Calculations on HgMg5S3Se3 (P3m1) with DFT (PBEsol) yield a B0 of 52 GPa.